Calculations on Mg4P6ON12(100) (I-43m, no. 217) (outermost layer half a layer of P, subsurface Mg2N4) with r²SCAN yield a filled surface states above valence top of 1.42 eV, an empty surface states below conduction bottom of 2.16 eV and a tensile surface stress averaged over directions of 3.7 N/m.
With r²SCAN, we obtain for CeHf7O16(11-3) (P-1, no. 2) (outermost layer 4 O, subsurface 4 O and 3 O) a filled surface states above valence top of 0.36 eV and a tensile surface stress averaged over directions of 3.5 N/m.
With r2SCAN+U, we obtain for the (100) surface of Ni3Mo2O8(SeO3) (P-1, no. 2) (outermost layer O, subsurface Ni, O, O and MoO) a filled surface states above valence top of 0.15 eV and a tensile surface stress averaged over directions of 0.1 N/m.
Calculations on cesium hydrosulfide(101) (I4/m, no. 87) (outermost layer Cs, subsurface CsS2H) with r2SCAN+rVV10 yield a filled surface states above valence top of 0.18 eV and a tensile surface stress averaged over directions of 0.2 N/m.
With r²SCAN, we obtain for the (100) surface of As2O5 (P41212) (ending in 2 O over As) a filled surface states above valence top of 0.41 eV and a tensile surface stress averaged over directions of 0.3 N/m.
With r²SCAN, we obtain for ilmenite-type cadmium metastannate(10-14) (outermost layer O, subsurface 2 O) a filled surface states above valence top of 0.46 eV and a tensile surface stress averaged over directions of 2.0 N/m.
Calculations on the (114) surface of HfZrO4 (I41/a) (ending in 4 O over HfZr) with r²SCAN yield a filled surface states above valence top of 1.05 eV and a tensile surface stress averaged over directions of 4.2 N/m.
With r²SCAN, we obtain for Sr3W2O9(10-2) (C2/c, no. 15) (outermost layer O, subsurface O) a filled surface states above valence top of 0.17 eV and a tensile surface stress averaged over directions of 0.3 N/m.
Calculations on aluminium vanadate(010) (C2/m, no. 12) (outermost layer AlVO4, subsurface AlVO4) with r²SCAN yield a filled surface states above valence top of 0.46 eV, an empty surface states below conduction bottom of 0.18 eV and a tensile surface stress averaged over directions of 2.8 N/m.
With r²SCAN, we obtain for zinc sulphate(110) (Cmcm, no. 63) (outermost layer O, subsurface S and 2 O) a filled surface states above valence top of 0.99 eV and a tensile surface stress averaged over directions of 0.4 N/m.
Calculations on the (0001) surface of NiMnF6 (R-3) (ending in half a plane of Ni over 3 F) with r2SCAN+U yield a filled surface states above valence top of 0.64 eV and a tensile surface stress averaged over directions of -0.8 N/m.
Calculations on CrGeWO6(110) (P4_2nm, no. 102) (outermost layer 3 O, subsurface Cr2Ge2W2O6) with r2SCAN+U yield a filled surface states above valence top of 1.44 eV and a tensile surface stress averaged over directions of 1.7 N/m.